Calculated properties

* Sc4SbTeS3 [Cm]: PET-OMat-S (machine-learned potential) modulus of rigidity (Hill average) 37.36 GPa, Young's modulus E in the Hill approximation 92.91 GPa, highest phonon frequency at q = 0 for the cell used in the calculation 289.8 cm-1, enthalpy of mixing ΔH$_{mix}$ from the C2/m end members Sc$_{4}$SbTe$_{4}$ and Sc$_{4}$SbS$_{4}$ 8.693 meV per atom, Poisson's ratio (Hill) 0.243, speed of sound (longitudinal, polycrystalline) 5.112 km s⁻¹
* ZnHg$_{7}$Se$_{4}$Te$_{4}$ [P3m1]: Stillinger-Weber (force field) modulus of rigidity (Hill average) 16.78 GPa, Young's modulus E in the Hill approximation 45.07 GPa, elastic stiffness coefficient c$_{11}$ 69.87 GPa, elastic stiffness coefficient c$_{12}$ 37.66 GPa, elastic stiffness coefficient c$_{13}$ 34.81 GPa, elastic stiffness coefficient c$_{33}$ 77.41 GPa